Simulation summary

[HSE06 on r2SCAN geometries] non-crystalline InGaZnO4 formed by cooling at 270 kelvin per picosecond, O atom (neighbours Ga at 1.83 Å (which has 4 O), In at 2.15 Å (6 O), In at 2.16 Å (5 O); 2.68 Å from the defect) at interstitial H (charge -1; as H on metal; nearest metals Zn at 1.7 Å, In at 1.9 Å, Zn at 2.6 Å, Ga at 2.8 Å and Ga at 3.0 Å) (remark: such values missed their lab check; a learned potential made the glass; usually not the lowest form at this charge): oxygen-17 quadrupolar coupling C_Q = 5.50 MHz, asymmetry parameter of the nuclear quadrupole interaction = 0.56
[transition-state theory on r2SCAN+rVV10] a-SiO2 (4.1 OH/nm²), reaction OH* + benzotriazole → C6H4N3* + H2O, supercell area 1.45 nm², p_gas = 10 Pa (remark: this method missed its lab check on sticking probabilities; one patch of a glass that a learned potential made; the slab has a lower form): log10 of the site-normalized net reaction rate in s⁻¹ at 150 °C, with competing channels neglected = -2.5, log10 of the site-normalized net reaction rate in s⁻¹ at 250 °C, with competing channels neglected = -1.1, log10 of the site-normalized net reaction rate in s⁻¹ at 350 °C, with competing channels neglected = -1.2, log10 of the site-normalized net reaction rate in s⁻¹ at 450 °C, with competing channels neglected = -1.3